Q: What does PBEsol give for AlCu5 [#10]?
A: The density of states N(E) averaged over approximately EF ± 0.2 eV is 0.279 states/eV per atom.

Q: What does PBEsol give for FeMnNi4Pd2 [#123] (+0.5% biaxial strain in the (001) plane)?
A: The density of states N(E) averaged over approximately EF ± 0.2 eV is 0.701 states/eV per atom, the spin polarization P close to the Fermi level is -39.60 %, the largest local spin magnetic moment μ_spin is 3.437 Bohr magnetons, the E_strained − E_unstrained is 0.373 meV/atom and the average of the two in-plane principal stresses (tension taken as positive) is 1.273 GPa.

Task: estimate the PBEsol result for Al3CuNi4 [#123] (on the lattice of Ni4AuAl3).
Answer: density of states N(E) averaged over approximately EF ± 0.2 eV 0.579 states/eV per atom

Q: What does BLYP give for Ag3CoSc4 [#123]?
A: The density of states N(E) averaged over approximately EF ± 0.2 eV is 0.894 states/eV per atom, the spin polarization P close to the Fermi level is -4.32 % and the largest local spin magnetic moment μ_spin is 0.566 Bohr magnetons.

Q: What does PBEsol+SOC give for AsCuNpO [#129]?
A: The density of states N(E) averaged over approximately EF ± 0.2 eV is 1.364 states/eV per atom, the largest local spin magnetic moment μ_spin is 2.864 Bohr magnetons and the magnitude of the largest atomic orbital magnetic moment is 2.393 Bohr magnetons.

Q: What does HSE06 give for BaFGaSi [#129] (on the lattice of BaAlSiF) (remark: doubtful)?
A: The density of states N(E) averaged over approximately EF ± 0.2 eV is 0.068 states/eV per atom.

Q: What does rVV10 give for As2Ga3P [#71]?
A: The density of states N(E) averaged over approximately EF ± 0.2 eV is 0.563 states/eV per atom.

Task: estimate the HSE06 result for TaCo5 [C2/m].
Answer: density of states N(E) averaged over approximately EF ± 0.2 eV 0.269 states/eV per atom, spin polarization P close to the Fermi level 47.22 % and largest local spin magnetic moment μ_spin 2.202 Bohr magnetons